Y₃Pt₂Si₃ in Cmcm, As_Si center (9-fold site), on 1 of 18 sublattice sites; SOGGA11 (remark: doubtful: it includes the strain energy of another functional's geometry); substitution energy E_sub: -0.87 eV
delta-AuSn; GAM; density of states within about 0.4 eV of the Fermi energy: 0.338 states/eV per atom
Zr5C3N2 in R-3m; HSE06; density of states within about 0.4 eV of the Fermi energy: 0.189 states/eV per atom
Al₇P₂As₃Sb₂ in R3m, P_Sb× center (site 2 of 2), 56 atoms per supercell, pure elements as reference; LDA (remark: doubtful: it includes the strain energy of another functional's geometry); formation energy E_f: -0.87 eV
Ca2LaAu2 in P4/mbm, (101) surface, 7.6 Å film; r2SCAN; density of states within about 0.2 eV of the Fermi energy: 0.829 states/eV per atom
WCo₂Ni in I4̄m2; HSE12s; density of states within about 0.2 eV of the Fermi energy: 0.333 states/eV per atom; spin polarisation near the Fermi level: 7.05 %; largest local magnetic moment (spin contribution): 2.330 μ_B
AuCu4Sn in F-43m; optB88-vdW; density of states within about 0.4 eV of the Fermi energy: 0.372 states/eV per atom
MgSc₂Hf in P4/mmm, Mg_Sc× center, 48-atom supercell; r2SCAN; density of states within about 0.4 eV of the Fermi energy: 0.934 states/eV per atom
Au3Cu in Pm-3m, Ge substituting for Cu, 1 in 8; r2SCAN; substitution energy E_sub: 0.90 eV
SrAu₂ZnSn in I4̄m2; PBEsol; elastic constant C33: 101.1 GPa; elastic constant C44: 24.54 GPa; Hill-averaged Poisson ratio: 0.396; longitudinal sound velocity vl (polycrystalline): 3.108 km s⁻¹; aggregate shear-wave velocity VS: 1.288 km s⁻¹; elastic-constant Debye temperature TD: 153.4 K
Ba₄SbS₂ in Cmcm, (010) slab, film thickness 14.6 Å; r2SCAN+D4; density of states within about 0.2 eV of the Fermi energy: 0.569 states/eV per atom
Sr₄Ca₃Au₂ in C2/m, (010) slab, film thickness 8.3 Å; HISS (remark: doubtful: it includes the strain energy of another functional's geometry); surface formation energy: 0.43 J/m²
cubic Zr2C in Fd-3m, (001) surface, 4.7 Å film; r2SCAN+SOC; ionization potential: 3.52 eV
SrCuAs in P6̄m2, (112̄0) slab, film thickness 10.4 Å; HSE06 (remark: doubtful: this k-mesh is coarse for a metal); EA: 2.96 eV
BaIn₂Ir₄Sn₄ in I4̄2m, (100) slab, film thickness 10.6 Å; optPBE-vdW; computed band gap: 0.00 eV
Ti₂WRu in P4/mmm, (110) slab, film thickness 8.7 Å; r2SCAN; electron work function: 4.58 eV